Relaxed structures from a DFT study of these cases:
- Sb on Si's site with added H near the interface of nitrided SiO2 on the polar faces of 4H-SiC
- Sb on Si's site near the interface of nitrided SiO2 on the polar faces of 4H-SiC

They can include metastable forms and reference structures, such as a clean host or a free molecule. Learned potentials proposed many of the starting structures, and made any amorphous part.

A periodic cell (C83H4N13O62SbSi121, charge +2), relaxed in r2SCAN:
284
Lattice="11.0972 0 0 -0.4268 11.089 0 -0.4669 -0.38 26.8402" pbc="T T T"
C 7.983 0.703 0.541
C 2.02 2.058 0.716
C 6.338 6.516 0.749
C 3.281 7.288 0.689
C 0.204 7.95 0.682
C 10.125 2.941 0.793
N 5 1.378 0.923
C 1.211 5.058 0.862
N 8.37 8.788 0.886
N 5.401 9.569 0.866
N 2.445 10.251 0.945
N 10.539 10.972 0.899
N 7.089 3.608 0.969
N 4.188 4.283 0.974
N 9.245 5.825 1.006
Si 7.099 10.011 1.239
Si 9.724 1.138 1.296
Si 6.677 1.902 1.337
Si 5.023 7.854 1.264
Si 1.989 8.552 1.321
Si 10.042 9.29 1.283
Si 1.572 0.325 1.351
Si 3.751 2.587 1.351
Si 0.758 3.331 1.416
Si 8.772 4.136 1.417
Si 5.837 4.778 1.423
Si 2.94 5.515 1.415
Si 8.045 7.078 1.392
Si 4.134 10.76 1.35
Si -0.162 6.25 1.453
C 9.679 1.135 3.212
C 6.705 1.857 3.237
C 4.989 7.774 3.192
C 1.988 8.498 3.229
C 10.121 9.24 3.209
C 7.124 10.029 3.181
C 4.137 10.735 3.249
C 1.572 0.378 3.251
C 3.708 2.59 3.259
C 0.74 3.333 3.292
C 8.825 4.089 3.293
C 5.851 4.829 3.297
C 2.878 5.564 3.291
C -0.124 6.288 3.312
C 7.975 7.058 3.275
Si 6.694 8.299 3.844
Si 3.707 9.005 3.848
Si 8.832 10.487 3.829
Si 6.272 0.141 3.862
Si 3.28 0.869 3.882
Si 0.295 1.604 3.872
Si 8.401 2.355 3.872
Si 5.422 3.091 3.882
Si 2.449 3.83 3.898
Si 10.541 4.562 3.905
Si 7.551 5.33 3.905
Si 4.579 6.064 3.89
Si 1.587 6.785 3.892
Si 9.685 7.537 3.888
Si 0.718 9.739 3.861
C 6.273 0.14 5.776
C 3.28 0.871 5.796
C 0.294 1.607 5.782
C 8.404 2.355 5.778
C 5.428 3.095 5.78
C 2.444 3.835 5.792
C 10.541 4.57 5.793
C 7.551 5.326 5.795
C 4.576 6.065 5.789
C 1.583 6.788 5.792
C 9.683 7.534 5.786
C 6.691 8.284 5.766
C 3.709 9.004 5.768
C 0.722 9.736 5.777
C 8.831 10.481 5.751
Si 1.57 0.368 6.389
Si 9.678 1.115 6.365
Si 6.699 1.863 6.396
Si 3.727 2.604 6.388
Si 0.73 3.343 6.381
Si 8.825 4.089 6.385
Si 5.848 4.826 6.402
Si 2.874 5.563 6.398
Si -0.132 6.302 6.388
Si 7.972 7.049 6.397
Si 4.992 7.784 6.402
Si 2.008 8.507 6.396
Si 10.109 9.252 6.381
Si 7.123 9.999 6.387
Si 4.141 10.728 6.391
C 1.562 0.362 8.332
C 9.67 1.117 8.269
C 6.695 1.869 8.302
C 3.734 2.607 8.277
C 0.729 3.348 8.276
C 8.821 4.095 8.271
C 5.846 4.824 8.305
C 2.878 5.561 8.293
C -0.136 6.308 8.28
C 7.976 7.043 8.304
C 4.993 7.779 8.309
C 2.008 8.502 8.309
C 10.108 9.248 8.299
C 7.125 9.997 8.301
C 4.143 10.728 8.303
Si 2.034 2.111 8.841
Si 10.09 2.858 8.836
Si 10.918 -0.119 8.857
Si 7.964 0.636 8.913
Si 4.99 1.369 8.926
Si 7.125 3.599 8.923
Si 4.148 4.332 8.936
Si 1.165 5.104 8.878
Si 9.264 5.81 8.917
Si 6.27 6.546 8.934
Si 3.295 7.273 8.945
Si 0.299 8.013 8.921
Si 8.399 8.761 8.92
Si 5.423 9.493 8.938
Si 2.448 10.213 8.913
C 2.087 2.221 10.702
C 10.094 2.89 10.699
C 10.878 -0.136 10.836
C 7.967 0.651 10.827
C 4.982 1.367 10.84
C 7.137 3.605 10.831
C 1.173 5.129 10.756
C 9.274 5.816 10.833
C 6.279 6.548 10.84
C 0.316 7.993 10.845
C 8.415 8.765 10.831
C 2.536 10.126 10.83
C 4.167 4.345 10.859
C 3.302 7.254 10.866
C 5.447 9.481 10.853
Si 0.726 3.398 11.173
Si 9.581 1.312 11.44
Si 8.847 4.102 11.445
Si 7.977 7.036 11.447
Si 6.679 1.893 11.453
Si 3.751 2.647 11.483
Si 5.873 4.836 11.488
Si 2.86 5.54 11.501
Si -0.117 6.263 11.499
Si 5 7.749 11.506
Si 2.018 8.439 11.508
Si 10.107 9.094 11.488
Si 7.134 10.001 11.47
Si 4.206 10.718 11.486
Sb 1.646 0.424 11.607
H 9.912 10.855 11.803
C 0.734 3.312 12.901
C 9.72 1.183 13.327
C 6.68 1.891 13.323
C 7.997 7.06 13.313
C 3.684 2.611 13.401
C 8.899 4.059 13.365
C 5.904 4.837 13.401
C 2.826 5.505 13.438
C 4.971 7.725 13.429
C 1.971 8.486 13.389
C 10.123 9.303 13.389
C 7.114 10.012 13.356
C 4.137 10.717 13.384
C -0.125 6.255 13.45
C 1.583 0.426 13.757
Si 2.212 3.749 13.917
Si -0.381 4.399 13.922
Si 7.654 5.337 13.948
Si 6.268 0.169 13.982
Si 0.326 1.883 13.997
Si 8.391 2.377 13.951
Si 5.432 3.141 14.025
Si 9.67 7.566 13.994
Si 6.699 8.263 13.995
Si 3.69 8.978 13.963
Si 8.796 10.549 13.966
Si 3.382 0.904 14.114
Si 4.554 5.965 14.078
Si 1.569 6.723 14.116
Si 0.718 9.694 14.162
C 0.717 3.345 15.233
H 6.715 8.267 15.474
O 8.423 2.196 15.58
O 7.949 5.453 15.555
O 3.478 8.934 15.579
O 8.6 10.754 15.591
N 6.344 0.421 15.716
O 3.699 0.985 15.713
O 4.549 5.679 15.709
N 9.5 7.774 15.692
N 5.415 3.121 15.774
N 1.633 6.769 15.883
N 0.74 9.386 15.875
Si 7.964 0.76 16.233
H 0.696 3.333 16.321
Si 2.148 8.396 16.349
Si 5.127 1.491 16.359
Si 8.98 6.314 16.465
O 10.354 5.435 16.703
Si 5.021 4.51 16.767
Si -0.631 8.755 16.756
Si 0.61 6.227 17.215
O 6.131 5.19 17.73
O 7.953 0.877 17.801
O 3.915 3.928 17.834
O 8.223 6.782 17.775
O 0.028 7.656 17.754
O 2.625 8.345 17.86
O 9.747 9.679 17.858
O 4.987 1.557 17.964
O 1.161 5.625 18.627
Si 6.874 6.365 18.56
O 5.954 7.689 18.698
O 0.289 0.64 18.825
Si 4.011 2.6 18.786
O 2.546 1.95 18.936
Si 10.015 10.472 19.249
Si 7.629 0.394 19.313
O 2.067 10.386 19.326
O 6.035 10.351 19.325
Si 2.482 8.826 19.391
Si 1.74 0.714 19.558
O 9.011 -0.234 19.819
Si 5.546 8.849 19.763
O 7.438 5.818 19.957
O 3.958 8.786 20.029
O 10.147 6.207 20.126
Si 0.688 6.35 20.056
O 1.441 7.809 20.113
O 7.408 1.747 20.156
O 4.607 2.847 20.249
O -0.365 9.8 20.571
Si 8.809 5.523 20.776
O 8.925 3.897 20.883
O 6.26 8.454 21.146
O 1.457 0.839 21.159
Si 7.915 2.719 21.367
O 1.199 5.619 21.408
Si 5.121 2.632 21.768
Si 0.225 10.671 21.837
O 6.544 3.394 21.925
O 5.423 1.081 22.153
O 8.577 6.155 22.233
O 7.602 10.435 22.174
O 8.649 1.845 22.518
Si 6.614 9.212 22.515
O 10.539 0.069 22.763
O 3.978 3.13 22.776
O 1.265 9.896 22.807
Si 8.983 0.336 23.009
Si 1.296 5.774 23.013
O 5.301 9.809 23.236
O 2.355 6.917 23.442
Si 5.273 0.236 23.528
Si 7.725 6.619 23.504
O 7.335 8.173 23.475
O 1.822 4.372 23.591
O 6.391 5.713 23.664
O -0.1 6.137 23.731
O 3.716 0.223 23.881
Si 3.183 3.665 24.065
Si 2.036 10.352 24.167
O 8.643 0.017 24.579
O 4.589 7.322 24.72
O 6.143 0.861 24.769
O 4.201 4.683 24.806
Si 5.298 5.864 24.832
O 8.629 6.533 24.822
Si 2.99 7.521 24.791
O 2.566 9.053 24.946
O 1.5 0.125 25.133
O 2.655 2.529 25.091
Si 10.123 6.054 25.088
O -0.057 2.158 25.205
O 8.261 2.375 25.35
Si 7.602 0.868 25.5
O 9.985 4.472 25.464
Si 1.419 1.649 25.675
Si 9.731 2.914 25.808
O 2.514 6.695 26.118
O -0.289 7.146 26.118
O 6.144 5.86 26.207
H 0.788 4.682 26.612

A periodic cell (C83H4N13O62SbSi121, charge +2), relaxed in HSE06:
284
Lattice="11.0972 0 0 -0.4268 11.089 0 -0.4669 -0.38 26.8402" pbc="T T T"
C 7.991 0.702 0.56
C 2.03 2.061 0.734
C 3.287 7.292 0.702
C 0.204 7.945 0.693
C 10.131 2.94 0.821
C 6.339 6.518 0.763
C 1.216 5.058 0.888
N 8.375 8.787 0.914
N 5.406 9.568 0.894
N 10.545 10.971 0.926
N 5.007 1.379 0.952
N 7.097 3.61 0.999
N 4.195 4.284 1.003
N 9.248 5.823 1.035
N 2.45 10.25 0.969
Si 9.731 1.136 1.321
Si 5.027 7.854 1.292
Si 1.99 8.55 1.341
Si 10.047 9.288 1.309
Si 7.105 10.01 1.265
Si 1.578 0.326 1.372
Si 6.684 1.903 1.362
Si 3.759 2.589 1.378
Si 0.766 3.331 1.441
Si 8.777 4.136 1.446
Si 2.947 5.517 1.438
Si 8.047 7.076 1.415
Si 4.139 10.76 1.377
Si 5.844 4.779 1.451
Si -0.16 6.248 1.478
C 9.685 1.136 3.233
C 4.993 7.772 3.212
C 1.99 8.498 3.246
C 10.126 9.239 3.23
C 7.13 10.031 3.199
C 1.577 0.382 3.269
C 6.711 1.859 3.259
C 3.712 2.592 3.28
C 0.746 3.334 3.315
C 8.832 4.088 3.319
C 5.856 4.83 3.323
C 2.882 5.564 3.312
C -0.12 6.286 3.335
C 7.979 7.056 3.295
C 4.141 10.736 3.268
Si 8.838 10.49 3.848
Si 6.278 0.142 3.877
Si 3.285 0.871 3.897
Si 0.3 1.606 3.894
Si 8.407 2.355 3.894
Si 5.425 3.09 3.903
Si 2.453 3.83 3.921
Si 10.547 4.561 3.93
Si 7.559 5.327 3.929
Si 4.582 6.063 3.911
Si 1.59 6.785 3.91
Si 9.691 7.536 3.908
Si 6.699 8.299 3.858
Si 3.711 9.006 3.861
Si 0.723 9.743 3.877
C 6.279 0.141 5.783
C 3.288 0.875 5.803
C 0.299 1.611 5.801
C 8.409 2.355 5.795
C 5.427 3.094 5.8
C 2.443 3.834 5.815
C 10.547 4.569 5.819
C 7.56 5.321 5.819
C 4.575 6.061 5.809
C 1.586 6.788 5.807
C 9.691 7.532 5.802
C 6.697 8.282 5.772
C 3.713 9.005 5.773
C 0.728 9.745 5.787
C 8.837 10.487 5.764
Si 1.583 0.38 6.404
Si 9.684 1.121 6.391
Si 6.702 1.863 6.404
Si 3.724 2.602 6.408
Si 0.731 3.341 6.409
Si 8.836 4.08 6.413
Si 5.852 4.824 6.413
Si 2.869 5.561 6.418
Si -0.124 6.3 6.412
Si 7.979 7.049 6.406
Si 4.997 7.785 6.401
Si 2.01 8.512 6.396
Si 10.114 9.256 6.388
Si 7.129 9.999 6.389
Si 4.148 10.73 6.39
C 1.586 0.383 8.331
C 9.681 1.126 8.291
C 6.697 1.869 8.304
C 3.725 2.608 8.307
C 0.729 3.348 8.308
C 8.838 4.082 8.308
C 5.852 4.822 8.31
C 2.866 5.556 8.32
C -0.126 6.303 8.312
C 7.98 7.043 8.307
C 4.996 7.778 8.3
C 2.008 8.508 8.295
C 10.113 9.255 8.285
C 7.128 9.995 8.291
C 4.151 10.731 8.295
Si -0.147 -0.114 8.878
Si 7.968 0.631 8.907
Si 4.993 1.368 8.921
Si 2.02 2.132 8.894
Si 10.117 2.85 8.909
Si 7.133 3.594 8.926
Si 4.155 4.332 8.935
Si 1.154 5.077 8.929
Si 9.263 5.809 8.924
Si 6.273 6.548 8.926
Si 3.294 7.283 8.922
Si 0.295 8.031 8.916
Si 8.407 8.768 8.915
Si 5.426 9.494 8.921
Si 2.456 10.218 8.892
C 10.842 -0.141 10.776
C 7.942 0.633 10.802
C 4.978 1.367 10.833
C 2.047 2.247 10.806
C 10.126 2.846 10.816
C 7.142 3.598 10.832
C 4.172 4.343 10.85
C 1.151 5.099 10.849
C 9.267 5.809 10.832
C 6.274 6.546 10.828
C 3.296 7.269 10.823
C 0.287 8.046 10.826
C 8.397 8.764 10.818
C 5.429 9.476 10.83
C 2.537 10.126 10.8
Si 9.626 1.132 11.404
Si 6.688 1.879 11.43
Si 0.709 3.393 11.425
Si 8.854 4.082 11.439
Si 2.88 5.57 11.444
Si 7.975 7.046 11.424
Si 7.114 9.991 11.434
Sb 1.591 0.37 11.527
Si 3.759 2.642 11.467
Si 5.88 4.835 11.468
Si -0.138 6.33 11.451
Si 4.993 7.752 11.473
Si 2.002 8.443 11.465
Si 10.077 9.24 11.457
Si 4.194 10.715 11.457
C 9.646 1.091 13.26
C 6.69 1.886 13.301
C 0.701 3.189 13.322
C 2.873 5.573 13.332
C 7.984 7.064 13.29
C 1.973 8.462 13.349
C 7.077 9.991 13.32
C 3.723 2.612 13.391
C 8.885 4.065 13.377
C 5.908 4.837 13.383
C -0.138 6.341 13.365
C 4.966 7.731 13.398
C 10.103 9.313 13.367
C 4.128 10.719 13.352
C 1.607 0.332 13.641
Si 2.442 3.877 13.841
Si 8.405 2.34 13.919
Si 10.602 4.613 13.87
Si 7.637 5.355 13.934
Si 3.68 8.977 13.927
Si 8.748 10.504 13.928
Si 6.256 0.163 13.951
Si 0.192 1.498 14.003
Si 5.47 3.136 14.014
Si 4.579 5.987 14.039
Si 9.644 7.609 13.952
Si 6.682 8.263 13.963
Si 3.362 0.885 14.069
Si 1.571 6.726 14.077
Si 0.714 9.647 14.104
C 0.915 3.921 14.845
H 6.696 8.262 15.442
H 0.041 1.503 15.47
O 8.427 2.165 15.546
O 7.942 5.47 15.535
O 3.47 8.931 15.54
O 8.538 10.712 15.555
N 6.313 0.422 15.681
O 3.668 0.997 15.667
H 0.719 3.225 15.652
O 4.517 5.65 15.66
N 9.494 7.782 15.657
N 5.412 3.118 15.757
N 1.63 6.769 15.841
N 0.737 9.379 15.822
Si 7.938 0.739 16.198
Si 5.099 1.487 16.324
Si 2.137 8.4 16.304
Si 8.976 6.332 16.44
Si 5.014 4.509 16.744
O 10.347 5.435 16.652
Si -0.627 8.762 16.713
Si 0.603 6.229 17.176
O 6.116 5.219 17.689
O 0.017 7.651 17.705
O 7.923 0.864 17.765
O 3.925 3.923 17.823
O 8.22 6.789 17.751
O 2.598 8.37 17.817
O 9.793 9.697 17.826
O 4.951 1.543 17.926
Si 6.874 6.37 18.54
O 1.141 5.629 18.595
O 5.959 7.692 18.696
O 0.273 0.664 18.825
Si 4.002 2.588 18.768
O 2.53 1.957 18.915
Si 10.018 10.478 19.229
Si 7.618 0.377 19.277
O 6.015 10.348 19.3
O 2.046 10.395 19.31
Si 2.46 8.836 19.352
Si 1.726 0.726 19.548
Si 5.528 8.853 19.748
O 8.992 -0.275 19.764
O 7.442 5.806 19.925
Si 0.676 6.353 20.032
O 3.937 8.781 19.981
O 7.417 1.725 20.128
O 10.139 6.192 20.108
O 1.418 7.816 20.064
O 4.598 2.804 20.235
O -0.369 9.83 20.565
O 8.92 3.877 20.844
Si 8.804 5.502 20.755
O 1.457 0.857 21.147
O 6.219 8.477 21.143
Si 7.91 2.703 21.336
O 1.189 5.655 21.398
Si 5.12 2.617 21.756
Si 0.223 10.697 21.833
O 6.54 3.387 21.878
O 5.437 1.081 22.172
O 8.568 6.109 22.219
O 7.633 10.415 22.161
O 8.63 1.838 22.499
Si 6.626 9.212 22.508
O 10.54 0.098 22.758
O 3.989 3.126 22.767
O 1.263 9.931 22.806
Si 8.98 0.339 23.003
Si 1.295 5.775 23.006
O 5.344 9.823 23.265
O 7.351 8.149 23.433
Si 5.292 0.241 23.55
O 1.837 4.366 23.542
Si 7.733 6.598 23.494
O 2.344 6.913 23.458
O 6.399 5.704 23.686
O -0.091 6.116 23.751
O 3.734 0.212 23.89
Si 3.187 3.667 24.048
Si 2.039 10.362 24.169
O 8.632 0.023 24.569
O 4.584 7.319 24.704
O 6.149 0.872 24.793
O 4.196 4.688 24.792
Si 5.293 5.867 24.839
O 8.642 6.531 24.807
Si 2.988 7.523 24.798
O 2.553 9.052 24.936
O 1.517 0.141 25.141
O 2.651 2.545 25.085
Si 10.128 6.051 25.106
O -0.046 2.169 25.235
O 8.28 2.369 25.372
Si 7.611 0.869 25.515
O 9.985 4.476 25.497
Si 1.431 1.66 25.691
Si 9.741 2.916 25.839
O 2.535 6.716 26.143
O -0.299 7.14 26.145
O 6.111 5.87 26.228
H 0.787 4.681 26.639

A periodic cell (C83H4N13O62SbSi121, charge +1, net moment 1 μB), relaxed in HSE06:
284
Lattice="11.0972 0 0 -0.4268 11.089 0 -0.4669 -0.38 26.8402" pbc="T T T"
C 7.99 0.696 0.555
C 2.03 2.054 0.727
C 3.287 7.284 0.697
C 0.204 7.937 0.687
C 10.131 2.933 0.815
C 6.337 6.51 0.757
N 5.007 1.37 0.944
C 1.215 5.051 0.88
N 8.374 8.779 0.906
N 5.406 9.559 0.887
N 10.544 10.963 0.917
N 7.095 3.601 0.991
N 4.195 4.276 0.994
N 9.247 5.816 1.026
N 2.45 10.242 0.961
Si 9.731 1.128 1.318
Si 5.026 7.846 1.291
Si 1.991 8.542 1.339
Si 10.046 9.28 1.305
Si 7.104 10.001 1.263
Si 1.578 0.317 1.368
Si 6.683 1.895 1.359
Si 3.76 2.581 1.375
Si 0.766 3.324 1.437
Si 8.776 4.128 1.443
Si 5.843 4.771 1.446
Si 2.947 5.509 1.434
Si 8.046 7.069 1.411
Si 4.139 10.751 1.375
Si -0.161 6.241 1.474
C 9.684 1.127 3.224
C 4.993 7.764 3.208
C 1.991 8.488 3.239
C 10.126 9.23 3.221
C 7.13 10.021 3.193
C 1.578 0.372 3.26
C 6.711 1.849 3.251
C 3.713 2.583 3.272
C 0.746 3.325 3.306
C 8.831 4.08 3.311
C 5.856 4.822 3.314
C 2.882 5.556 3.304
C -0.12 6.278 3.326
C 7.978 7.048 3.288
C 4.142 10.726 3.262
Si 8.838 10.479 3.845
Si 6.278 0.133 3.877
Si 3.286 0.862 3.894
Si 0.3 1.596 3.889
Si 8.406 2.346 3.891
Si 5.427 3.082 3.899
Si 2.453 3.822 3.916
Si 10.546 4.553 3.925
Si 7.557 5.32 3.925
Si 4.582 6.054 3.91
Si 1.59 6.776 3.909
Si 9.69 7.527 3.905
Si 6.699 8.29 3.859
Si 3.71 8.996 3.862
Si 0.723 9.732 3.874
C 6.28 0.131 5.779
C 3.29 0.865 5.793
C 0.3 1.599 5.787
C 8.409 2.345 5.786
C 5.431 3.086 5.79
C 2.445 3.825 5.803
C 10.546 4.56 5.807
C 7.558 5.313 5.809
C 4.577 6.052 5.802
C 1.587 6.777 5.801
C 9.69 7.522 5.794
C 6.696 8.272 5.769
C 3.713 8.994 5.771
C 0.728 9.73 5.778
C 8.837 10.473 5.754
Si 1.583 0.365 6.397
Si 9.684 1.107 6.383
Si 6.704 1.854 6.406
Si 3.729 2.593 6.401
Si 0.732 3.33 6.402
Si 8.834 4.074 6.406
Si 5.853 4.814 6.416
Si 2.871 5.55 6.417
Si -0.126 6.29 6.41
Si 7.979 7.039 6.409
Si 4.996 7.774 6.406
Si 2.009 8.499 6.401
Si 10.115 9.244 6.39
Si 7.13 9.988 6.391
Si 4.148 10.721 6.393
C 1.587 0.364 8.309
C 9.679 1.107 8.27
C 6.7 1.86 8.301
C 3.735 2.599 8.286
C 0.729 3.334 8.289
C 8.833 4.077 8.288
C 5.853 4.812 8.309
C 2.87 5.546 8.307
C -0.128 6.293 8.299
C 7.982 7.032 8.306
C 4.995 7.766 8.301
C 2.008 8.494 8.297
C 10.115 9.241 8.283
C 7.128 9.983 8.288
C 4.152 10.72 8.292
Si -0.146 -0.125 8.876
Si 7.97 0.62 8.909
Si 4.994 1.361 8.926
Si 2.031 2.111 8.863
Si 10.102 2.836 8.881
Si 7.137 3.586 8.934
Si 4.154 4.321 8.941
Si 1.157 5.072 8.917
Si 9.267 5.795 8.93
Si 6.275 6.537 8.933
Si 3.293 7.266 8.934
Si 0.295 8.013 8.928
Si 8.408 8.756 8.92
Si 5.426 9.482 8.927
Si 2.455 10.205 8.895
C 2.07 2.216 10.738
C 10.845 -0.151 10.771
C 7.944 0.621 10.801
C 4.978 1.363 10.833
C 10.098 2.827 10.752
C 7.15 3.592 10.837
C 1.153 5.085 10.811
C 9.273 5.795 10.834
C 6.278 6.537 10.831
C 3.292 7.248 10.835
C 0.286 8.021 10.837
C 8.4 8.753 10.817
C 5.43 9.465 10.831
C 2.534 10.117 10.799
C 4.171 4.334 10.851
Si 0.702 3.349 11.308
Si 9.63 1.131 11.402
Si 6.69 1.873 11.435
Si 7.983 7.032 11.431
Si 7.117 9.982 11.438
Sb 1.593 0.374 11.528
Si 3.746 2.638 11.481
Si 8.873 4.068 11.463
Si 5.881 4.823 11.477
Si 2.865 5.541 11.474
Si -0.128 6.292 11.484
Si 4.991 7.738 11.482
Si 2.002 8.434 11.473
Si 10.084 9.228 11.461
Si 4.194 10.71 11.457
C 0.72 3.224 13.098
C 9.67 1.109 13.264
C 6.69 1.884 13.303
C 7.998 7.055 13.294
C 7.09 9.99 13.322
C 4.132 10.717 13.348
C 3.697 2.624 13.399
C 8.93 4.061 13.403
C 5.916 4.831 13.388
C 2.853 5.536 13.369
C -0.124 6.291 13.407
C 4.968 7.721 13.402
C 1.975 8.473 13.354
C 10.112 9.305 13.366
C 1.599 0.363 13.644
Si 6.26 0.161 13.945
Si 8.413 2.349 13.919
Si 2.284 3.828 13.925
Si 7.664 5.337 13.938
Si 3.684 8.977 13.926
Si 8.771 10.517 13.923
Si 0.234 1.637 13.962
Si 5.447 3.132 14.004
Si -0.342 4.488 13.97
Si 4.563 5.965 14.039
Si 9.671 7.585 13.955
Si 6.692 8.254 13.961
Si 3.363 0.899 14.059
Si 1.576 6.728 14.081
Si 0.715 9.674 14.1
C 1.031 4.125 15.322
H 0.117 1.775 15.428
H 6.703 8.259 15.44
O 8.418 2.165 15.549
O 7.923 5.492 15.547
O 3.475 8.946 15.542
O 8.551 10.717 15.553
N 6.315 0.413 15.681
O 3.671 0.982 15.664
O 4.53 5.657 15.671
N 9.498 7.803 15.661
N 5.408 3.111 15.758
N 0.738 9.418 15.825
N 1.619 6.814 15.851
Si 7.94 0.737 16.187
Si 5.096 1.479 16.314
Si 2.135 8.435 16.307
H 0.982 3.821 16.363
Si 8.938 6.376 16.45
Si 5.013 4.503 16.736
O 10.284 5.491 16.748
Si -0.621 8.785 16.708
Si 0.587 6.254 17.171
O 6.109 5.206 17.703
O 8.149 6.872 17.734
O 0.038 7.694 17.715
O 7.922 0.851 17.76
O 3.925 3.923 17.826
O 2.612 8.416 17.822
O 9.79 9.718 17.825
O 4.939 1.532 17.922
Si 6.84 6.383 18.534
O 1.142 5.655 18.593
O 5.889 7.675 18.725
O 0.248 0.694 18.846
Si 3.999 2.586 18.758
O 2.517 1.976 18.925
Si 10.006 10.491 19.228
Si 7.61 0.373 19.268
O 6.005 10.345 19.307
O 2.021 10.418 19.32
Si 2.446 8.862 19.355
Si 1.707 0.75 19.555
O 8.979 -0.278 19.774
Si 5.498 8.859 19.761
O 7.442 5.82 19.911
Si 0.672 6.372 20.019
O 3.91 8.821 20.017
O 7.411 1.724 20.121
O 10.134 6.207 20.107
O 1.411 7.836 20.071
O 4.597 2.791 20.229
O -0.379 9.842 20.567
Si 8.798 5.511 20.739
O 8.912 3.884 20.833
O 1.443 0.876 21.158
O 6.2 8.48 21.154
Si 7.908 2.704 21.323
O 1.184 5.666 21.387
Si 5.12 2.609 21.746
Si 0.216 10.706 21.831
O 6.537 3.383 21.874
O 5.44 1.075 22.172
O 8.561 6.108 22.21
O 7.626 10.414 22.164
O 8.63 1.84 22.487
Si 6.62 9.212 22.513
O 10.535 0.095 22.767
O 3.991 3.117 22.762
O 1.26 9.935 22.8
Si 8.975 0.342 22.999
Si 1.291 5.777 22.992
O 5.346 9.824 23.283
O 7.35 8.146 23.433
O 1.837 4.365 23.523
Si 7.731 6.594 23.485
O 2.339 6.913 23.453
Si 5.291 0.243 23.552
O 6.395 5.702 23.679
O -0.093 6.111 23.744
O 3.732 0.214 23.887
Si 3.183 3.664 24.036
Si 2.037 10.362 24.162
O 8.624 0.026 24.565
O 4.58 7.317 24.692
O 6.143 0.88 24.795
O 4.19 4.686 24.78
Si 5.289 5.864 24.832
O 8.64 6.522 24.799
Si 2.985 7.521 24.792
O 2.553 9.052 24.926
O 1.516 0.138 25.135
O 2.643 2.546 25.075
Si 10.127 6.045 25.099
O -0.049 2.164 25.229
O 8.277 2.369 25.367
Si 7.607 0.87 25.516
O 9.986 4.47 25.489
Si 1.429 1.657 25.687
Si 9.74 2.911 25.836
O 2.536 6.714 26.136
O -0.301 7.135 26.137
O 6.106 5.867 26.22
H 0.787 4.674 26.631
